DFT results

r2SCAN+rVV10 predicts that tetragonal TlIBr (I4/mmm) has an electron effective mass for density of states calculations of 0.97 m_e, a N_C (300 K) of 2.4e+19 cm^-3, a splitting between the lowest and second-lowest conduction bands of 2.05 eV, a hole effective mass m_p* of 2.3 m_e, a hole density-of-states effective mass of 8.1 m_e and a N_V (300 K) of 5.8e+20 cm^-3. r2SCAN predicts that Rb2SrPu2O7 (I4/mmm) has an electron effective mass for density of states calculations of 6.6 m_e, a N_C (300 K) of 4.3e+20 cm^-3, an energy separation to the next conduction band of the same spin of 0.07 eV, a hole effective mass m_p* of 5.9 m_e, a hole density-of-states effective mass of 13 m_e and a N_V (300 K) of 1.2e+21 cm^-3. r2SCAN gives trigonal KRuIO6 (P312) an electron effective mass for density of states calculations of 14 m_e, a N_C (300 K) of 1.3e+21 cm^-3, an energy separation to the next conduction band of the same spin of 0.10 eV, a separation between the spin-up and spin-down conduction band minima of 1.18 eV, a hole effective mass m_p* of 1.5 m_e and a hole density-of-states effective mass of 2.3 m_e. r2SCAN+rVV10 predicts that C13H12O3 (P21) has an electron effective mass for density of states calculations of 8.7 m_e, a N_C (300 K) of 6.4e+20 cm^-3, a splitting between the lowest and second-lowest conduction bands of 0.00 eV, a hole effective mass m_p* of 3.3 m_e, a hole density-of-states effective mass of 5.6 m_e and a N_V (300 K) of 3.3e+20 cm^-3. r2SCAN+U gives Mg2MoO4 (P4122) an electron effective mass for density of states calculations of 2.6 m_e, a N_C (300 K) of 1.1e+20 cm^-3, an energy separation to the next conduction band of the same spin of 0.00 eV, a hole effective mass m_p* of 9.3 m_e, a hole density-of-states effective mass of 12 m_e and a N_V (300 K) of 1.1e+21 cm^-3. r2SCAN gives triclinic Li5Ca9(BO3)7F2 (P1) an electron effective mass for density of states calculations of 0.60 m_e, a N_C (300 K) of 1.2e+19 cm^-3, a splitting between the lowest and second-lowest conduction bands of 0.44 eV, a hole effective mass m_p* of 2.9 m_e, a hole density-of-states effective mass of 3.0 m_e and a N_V (300 K) of 1.3e+20 cm^-3. r2SCAN predicts that AgGa3As2Se2 (P-4m2) has an electron effective mass for density of states calculations of 0.068 m_e, a N_C (300 K) of 4.4e+17 cm^-3, a splitting between the lowest and second-lowest conduction bands of 1.14 eV, a hole effective mass m_p* of 0.67 m_e, a hole density-of-states effective mass of 1.5 m_e and a N_V (300 K) of 4.6e+19 cm^-3. r2SCAN predicts that monoclinic LiC2O2 (C2/m) has an electron effective mass for density of states calculations of 9.0 m_e, a N_C (300 K) of 6.8e+20 cm^-3, a splitting between the lowest and second-lowest conduction bands of 0.54 eV, a hole effective mass m_p* of 1.7 m_e, a hole density-of-states effective mass of 2.3 m_e and a N_V (300 K) of 8.9e+19 cm^-3. r2SCAN predicts that rhombohedral Mg9Si5 (R-3) has an electron effective mass for density of states calculations of 0.69 m_e, a N_C (300 K) of 1.4e+19 cm^-3, a splitting between the lowest and second-lowest conduction bands of 0.20 eV, a hole effective mass m_p* of 0.31 m_e, a hole density-of-states effective mass of 0.63 m_e and a N_V (300 K) of 1.3e+19 cm^-3. r2SCAN predicts that monoclinic Na3ScF6 (P2_1/c) has an electron effective mass for density of states calculations of 32 m_e, a N_C (300 K) of 4.6e+21 cm^-3, a splitting between the lowest and second-lowest conduction bands of 0.00 eV, a hole effective mass m_p* of 49 m_e, a hole density-of-states effective mass of 44 m_e and a N_V (300 K) of 7.3e+21 cm^-3. r2SCAN+rVV10 predicts that monoclinic Tl2NbBr2Cl4 (C2/m) has an electron effective mass for density of states calculations of 3.7 m_e, a N_C (300 K) of 1.8e+20 cm^-3, an energy separation to the next conduction band of the same spin of 0.00 eV, a hole effective mass m_p* of 4.0 m_e, a hole density-of-states effective mass of 4.3 m_e and a N_V (300 K) of 2.2e+20 cm^-3. r2SCAN+U gives BaNi(CO3)2 (R-3) an electron effective mass for density of states calculations of 11 m_e, a N_C (300 K) of 8.5e+20 cm^-3, an energy separation to the next conduction band of the same spin of 0.15 eV, a hole effective mass m_p* of 4.1 m_e, a hole density-of-states effective mass of 6.9 m_e and a N_V (300 K) of 4.5e+20 cm^-3. r2SCAN+rVV10 gives triclinic C16H28MnN10O10 (P-1) an electron effective mass for density of states calculations of 12 m_e, a N_C (300 K) of 1.1e+21 cm^-3, an energy separation to the next conduction band of the same spin of 0.03 eV, a separation between the spin-up and spin-down conduction band minima of 0.00 eV, a hole density-of-states effective mass of 14 m_e and a N_V (300 K) of 1.3e+21 cm^-3. r2SCAN+U gives monoclinic VP4O12 (C2/m) an electron effective mass for density of states calculations of 15 m_e, a N_C (300 K) of 1.4e+21 cm^-3, an energy separation to the next conduction band of the same spin of 0.00 eV, a separation between the spin-up and spin-down conduction band minima of 0.81 eV, a hole effective mass m_p* of 6.6 m_e and a hole density-of-states effective mass of 8.0 m_e. r2SCAN+rVV10 gives 3R-MoTe2 an electron effective mass for density of states calculations of 2.2 m_e, a N_C (300 K) of 8.1e+19 cm^-3, a splitting between the lowest and second-lowest conduction bands of 0.62 eV, a hole effective mass m_p* of 1.4 m_e, a hole density-of-states effective mass of 1.4 m_e and a N_V (300 K) of 4.3e+19 cm^-3. r2SCAN gives Na2(HF2)F2 (P2/m) an electron effective mass for density of states calculations of 7.3 m_e, a N_C (300 K) of 4.9e+20 cm^-3, a hole effective mass m_p* of 14 m_e, a hole density-of-states effective mass of 11 m_e, a N_V (300 K) of 9.7e+20 cm^-3 and a separation of the two highest valence bands in the VBM spin channel of 0.00 eV. r2SCAN predicts that orthorhombic La3SbO4Cl4 (Pmm2) has an electron effective mass for density of states calculations of 1.5 m_e, a N_C (300 K) of 4.8e+19 cm^-3, a splitting between the lowest and second-lowest conduction bands of 0.33 eV, a hole effective mass m_p* of 2.5 m_e, a hole density-of-states effective mass of 2.6 m_e and a N_V (300 K) of 1.1e+20 cm^-3. r2SCAN gives orthorhombic Na2PtS2 (Cmc2_1) an electron effective mass for density of states calculations of 2.0 m_e, a N_C (300 K) of 7.1e+19 cm^-3, a splitting between the lowest and second-lowest conduction bands of 0.21 eV, a hole effective mass m_p* of 1.8 m_e, a hole density-of-states effective mass of 3.8 m_e and a N_V (300 K) of 1.9e+20 cm^-3. r2SCAN+U+rVV10 predicts that CoH10As4O16 (P-1) has an electron effective mass for density of states calculations of 0.50 m_e, a N_C (300 K) of 8.8e+18 cm^-3, an energy separation to the next conduction band of the same spin of 0.46 eV, a hole density-of-states effective mass of 19 m_e, a N_V (300 K) of 2.1e+21 cm^-3 and a separation of the two highest valence bands in the VBM spin channel of 0.15 eV. r2SCAN+rVV10 gives triclinic C3H9AsN6O4 (P-1) an electron effective mass for density of states calculations of 1.2 m_e, a N_C (300 K) of 3.2e+19 cm^-3, a splitting between the lowest and second-lowest conduction bands of 0.05 eV, a hole effective mass m_p* of 11 m_e, a hole density-of-states effective mass of 10 m_e and a N_V (300 K) of 8.4e+20 cm^-3. r2SCAN+rVV10 gives monoclinic AlICl6 (P2_1) an electron effective mass for density of states calculations of 9.1 m_e, a N_C (300 K) of 6.9e+20 cm^-3, a splitting between the lowest and second-lowest conduction bands of 0.00 eV, a hole effective mass m_p* of 4.7 m_e, a hole density-of-states effective mass of 4.3 m_e and a N_V (300 K) of 2.2e+20 cm^-3. r2SCAN+rVV10 gives HgS (I-43m) an electron effective mass for density of states calculations of 0.075 m_e, a N_C (300 K) of 5.1e+17 cm^-3, a splitting between the lowest and second-lowest conduction bands of 3.17 eV, a hole effective mass m_p* of 1.3 m_e, a hole density-of-states effective mass of 2.4 m_e and a N_V (300 K) of 9.6e+19 cm^-3. r2SCAN predicts that CsClO4 (Pnma) has an electron effective mass for density of states calculations of 0.55 m_e, a N_C (300 K) of 1e+19 cm^-3, a splitting between the lowest and second-lowest conduction bands of 0.86 eV, a hole effective mass m_p* of 47 m_e, a hole density-of-states effective mass of 37 m_e and a N_V (300 K) of 5.7e+21 cm^-3. r2SCAN gives tetragonal Lu2Ti2O5Se2 (I4/mmm) an electron effective mass for density of states calculations of 2.1 m_e, a N_C (300 K) of 7.5e+19 cm^-3, a splitting between the lowest and second-lowest conduction bands of 0.02 eV, a hole effective mass m_p* of 0.76 m_e, a hole density-of-states effective mass of 2.7 m_e and a N_V (300 K) of 1.1e+20 cm^-3. r2SCAN gives Ca3Ga3SbSi2O14 (P321) an electron effective mass for density of states calculations of 0.46 m_e, a N_C (300 K) of 7.9e+18 cm^-3, a splitting between the lowest and second-lowest conduction bands of 2.42 eV, a hole effective mass m_p* of 9.6 m_e, a hole density-of-states effective mass of 18 m_e and a N_V (300 K) of 1.8e+21 cm^-3. r2SCAN predicts that monoclinic Na3PuV2S6 (C2/m) has an electron effective mass for density of states calculations of 13 m_e, a N_C (300 K) of 1.2e+21 cm^-3, an energy separation to the next conduction band of the same spin of 0.03 eV, a separation between the spin-up and spin-down conduction band minima of 1.34 eV, a hole effective mass m_p* of 3.0 m_e and a hole density-of-states effective mass of 4.1 m_e. r2SCAN+rVV10 gives C34H32CoN6O6 (P-1) an electron effective mass for density of states calculations of 5.3 m_e, a N_C (300 K) of 3e+20 cm^-3, an energy separation to the next conduction band of the same spin of 1.13 eV, a separation between the spin-up and spin-down conduction band minima of 0.00 eV, a hole density-of-states effective mass of 10 m_e and a N_V (300 K) of 7.9e+20 cm^-3. r2SCAN+U predicts that trigonal LaCrIrO6 (P-31c) has an electron effective mass for density of states calculations of 5.1 m_e, a N_C (300 K) of 2.9e+20 cm^-3, an energy separation to the next conduction band of the same spin of 0.24 eV, a hole effective mass m_p* of 2.0 m_e, a hole density-of-states effective mass of 3.0 m_e and a N_V (300 K) of 1.3e+20 cm^-3. r2SCAN predicts that monoclinic K2Th(AsO4)2 (P2_1/c) has an electron effective mass for density of states calculations of 0.56 m_e, a N_C (300 K) of 1e+19 cm^-3, a splitting between the lowest and second-lowest conduction bands of 0.64 eV, a hole effective mass m_p* of 19 m_e, a hole density-of-states effective mass of 20 m_e and a N_V (300 K) of 2.3e+21 cm^-3. r2SCAN+rVV10 gives tetragonal Rb4GeS4 (P4_2/nmc) an electron effective mass for density of states calculations of 0.44 m_e, a N_C (300 K) of 7.4e+18 cm^-3, a splitting between the lowest and second-lowest conduction bands of 0.16 eV, a hole effective mass m_p* of 8.4 m_e, a hole density-of-states effective mass of 8.6 m_e and a N_V (300 K) of 6.4e+20 cm^-3. r2SCAN predicts that monoclinic Cu2CdGeSeS3 (Cm) has an electron effective mass for density of states calculations of 0.13 m_e, a N_C (300 K) of 1.1e+18 cm^-3, a splitting between the lowest and second-lowest conduction bands of 1.47 eV, a hole effective mass m_p* of 0.90 m_e, a hole density-of-states effective mass of 1.9 m_e and a N_V (300 K) of 6.6e+19 cm^-3. r2SCAN gives BaCu2O3 (Cmmm) an electron effective mass for density of states calculations of 4.6 m_e, a N_C (300 K) of 2.4e+20 cm^-3, an energy separation to the next conduction band of the same spin of 0.33 eV, a hole effective mass m_p* of 1.4 m_e, a hole density-of-states effective mass of 5.7 m_e and a N_V (300 K) of 3.4e+20 cm^-3.